DFT results

PET-MAD-S 1.6 (machine-learned potential) predicts that Cd3HgSeSTe2 (P3m1) (1 + 1 superlattice) has an E_form of -0.55 eV atom⁻¹.

PW91 predicts that KNaLi2Cl2I2 (R3m) (1 + 1 superlattice) (remark: doubtful: it includes the strain energy of another functional's geometry) has an E_form of -1.61 eV atom⁻¹.

BLYP+D3(BJ) gives InAlAsSb (Pmm2) an E_form of -0.26 eV atom⁻¹.

GGA-PBE gives HgSiN2 (P3m1) (remark: doubtful: it includes the strain energy of another functional's geometry) an E_form of 0.27 eV atom⁻¹.

PBE+D3 predicts that a 2D slab of bismuth sulfide has an E_form of -0.39 eV atom⁻¹.

GGA-PBE predicts that AlInB2Sb4 (P-4m2) (2 + 2 superlattice) has an E_form of 0.34 eV atom⁻¹.

PET-OMat-S (machine-learned potential) predicts that Ta4MoWCo2 (P4/mmm) (1 + 1 superlattice) has an E_form of -0.10 eV atom⁻¹.

r2SCAN meta-GGA predicts that BaAsBr (Cc) (remark: doubtful: it includes the strain energy of another functional's geometry) has an E_form of -1.20 eV atom⁻¹.

r2SCAN meta-GGA gives TiGaAl2Sb2As2 (P-4m2) (2 + 2 superlattice) (remark: doubtful: it includes the strain energy of another functional's geometry) an E_form of -0.33 eV atom⁻¹.

WC predicts that AlInGa2N2As2 (Pc) (2 + 2 superlattice) has an E_form of -0.36 eV atom⁻¹.

GGA-PBE predicts that ZrSnS3Te (P1) (1 + 1 superlattice) has an E_form of -0.66 eV atom⁻¹.

PET-OMat-S (machine-learned potential) predicts that RuRhCoNi (Pm) (1 + 1 superlattice) has an E_form of 0.10 eV atom⁻¹.